Calculated properties

With HSE, we obtain for a Sr3Pd2Sn3(010) slab (space group C2/m, No. 12) (7.0-Å-thick slab) (remark: doubtful: it includes the strain energy of another functional's geometry) a surface energy σ of 1.0 J m-2.

With r2SCAN+D3(BJ), we obtain for substitutional mercury on the zinc site in beta-zinc oxalate (1-in-6 replacement) a unit-cell edge length a of 5.444 angstrom, a b lattice parameter of 5.083 angstrom, a c-axis length of 6.213 angstrom, an average of the 6 shortest interatomic distances from the doping site of 2.346 angstrom and a volume change per atom of 3.966 %.